First-principles data

Within MS-PBEl, a slab model of the (010) surface of Sc6SiSe5 (t_film ≈ 12 Å, surface ∥ parent {110}_cubic, outermost Sc → Fe) is found to have a magnetization M of 0.50 μB per atom.